Within r2SCAN+SOC, Pb_Mg in ordered SrMgSi0.5Ge0.5 [P4mm] (1 of 8 replaced) is found to have an electronic DOS in a window of about ±0.4 eV centered on the Fermi energy of 0.238 states/eV per atom.
The (110) face of Ni5In3Sn2 [Cmcm] (7.9 Å thick film) was studied in DFT-r2SCAN, where its average nearest-neighbor distance equals 2.496 angstrom, its vertical distance between the film's topmost and bottommost nuclei equals 7.301 angstrom and its shortest interatomic contact equals 2.372 angstrom.
The (001) surface of VNi3 [Pmmn] (8.7 Å film) was studied in DFT-PBEsol, where its surface energy γ equals 2.63 J/m^2.
Within DFT-r2SCAN, the (010) face of Sc2Ni2Si [C2/c] (7.5 Å thick film) is found to have a WF of 3.69 eV.
A neutral La interstitial in La3Pt4Zn4 [C2/m] (33-atom cell, from the pure elements) was studied in PET-MAD-S 1.6 (machine-learned potential), where its E_f equals 1.66 eV.
Ag_Ni (site 3 of 3) in Co3Pd2Ni3 [P3m1] (dopant: Ag, 8.33%) was studied in DFT-r2SCAN, where its electronic DOS in a window of about ±0.4 eV centered on the Fermi energy equals 1.013 states/eV per atom, its spin polarisation of the electronic states near the Fermi level equals -71.80 %, its total spin magnetic moment of the cell equals 33.47 μ_B and its largest local magnetic moment (spin contribution) equals 2.049 μ_B.
A (110) film of Hf2MnRh (slab thickness of about 9 Å) was studied in PBEsol+DMFT, where its computed band-gap energy equals 0.00 eV.
Y2ScCu3 [P4/mmm] was studied in SevenNet-l3i5 (machine-learned potential), where its E_f equals -0.26 eV/atom.
Within r2SCAN+SOC, InAt3 [C2/m] (remark: doubtful: it includes the strain energy of another functional's geometry) is found to have an E_f of -0.39 eV/atom.
Ru_In in Ni3In [Pm-3m] (dopant: Ru, 25%) was studied in optB86b-vdW, where its electronic DOS in a window of about ±0.4 eV centered on the Fermi energy equals 1.175 states/eV per atom, its spin polarisation of the electronic states near the Fermi level equals -8.42 %, its total spin magnetic moment of the cell equals 2.64 μ_B and its largest local magnetic moment (spin contribution) equals 0.746 μ_B.
Within DFT-HSE06, Cs2TeO2F4 [C2/m] is found to have a computed direct gap Eg,dir of 5.235 eV.
Within DFT-r2SCAN, Sn_Si (site 5 of 5) in HfCo2NiSi5 [P3m1] (1 of 20 replaced) is found to have an electronic DOS in a window of about ±0.4 eV centered on the Fermi energy of 0.353 states/eV per atom.
Within r2SCAN+D3(BJ), the (100) face of Sc4CS3 [I4/mmm] (12.6 Å thick film) is found to have a computed band-gap energy of 0.00 eV.
A neutral Au-on-Ga antisite (site 2 of 3) in Ca4AuGa3 [Pmm2] (32-atom cell, from the pure elements) was studied in GAM (remark: doubtful: it includes the strain energy of another functional's geometry), where its E_f equals -0.37 eV.
MnRhAs [P63mc] was studied in DFT-r2SCAN, where its lattice parameter a equals 4.074 angstrom and its c equals 6.443 angstrom.
Fe4Co6Ni5Pd [P1] was studied in HISS (remark: doubtful: it includes the strain energy of another functional's geometry), where its mixing enthalpy with respect to C2/m Fe2Co3Ni3 and C2/m Fe2Co3Pd3 equals 0.837 meV atom⁻¹.
Within PBEsol+D3(BJ), Se_Te (site 2 of 4) in Cd3Hg3S2Te4 [Pm] (1 of 8 replaced) (remark: doubtful: it includes the strain energy of another functional's geometry) is found to have a substitution energy E_sub of -0.29 eV.
Within DFT-r2SCAN, the (100) surface of La2GeS5 [Pbam] (3.9 Å film) is found to have a computed direct gap Eg,dir of 1.114 eV.
The (100) face of BaLaSi2 [Cmcm] (11.4 Å thick film) was studied in DFT-HSE06, where its computed band-gap energy equals 0.00 eV.
LaZnAl [C2/m] was studied in DFT (LDA) (remark: doubtful: it includes the strain energy of another functional's geometry), where its E_f equals -0.42 eV/atom.
Within DFT-PBEsol, a (010) film of V3WRu2 (film thickness ~13 Å, {110}-oriented with respect to the parent cubic axes, Co in place of the outermost Ru) is found to have an average nearest-neighbor distance of 2.492 angstrom, a z_max − z_min of the atomic positions of 10.48 angstrom and a dNN between a substituted site and the rest of the film of 2.300 angstrom.
The (10-11) face of CoCu [R-3m] (8.5 Å thick film) was studied in DFT-HSE06 (remark: doubtful), where its WF equals 4.41 eV.
Within PET-OMat-S (machine-learned potential), La3PSe2 [C2/m] is found to have a minimum optical phonon frequency ω_min at the Γ point (imaginary modes negative) of 77.24 1/cm.
Within LDA+U, Pb_Bi in a sheet of NiBi2F8 (1 of 6 replaced) (remark: not the ground state) is found to have an ionization energy of 8.27 eV.